Simulation summary

## surface reaction NiCl2* + H* ⟶ NiCl* + HCl* on the Ni(111) slab
rev-vdW-DF2 results
remark: the saddle is only one stage's, and another may be higher; DFT didn't follow the whole path
length of the breaking Ni-Cl bond in the transition state: 3.53 Å
length of the forming Cl-H bond in the transition state: 1.30 Å
magnitude of the TS imaginary frequency with the slab atoms held fixed: 53 cm-1
Q_ads^TS (Bader, net): -0.23 e
ΔZPE‡ (forward): -0.02 eV

## surface reaction NiCl2(ads) → NiCl(ads) + Cl(ads) on Ni/Si-terminated NiSi(111) initially covered with 5.2 I adatoms per nm², surface cell area 1.16 nm²
rev-vdW-DF2 results
remark: the barrier may be too high, as the path starts above the reactants' lowest state; the saddle has no imaginary mode on a rigid slab; the layer rearranges into a higher form than its reference, and a lower one may exist; the saddle is mainly another motion than the bond's breaking
length of the breaking Ni-Cl bond in the transition state: 2.23 Å
Q_ads^TS (Bader, net): -1.25 e
ΔZPE‡ (forward): -0.01 eV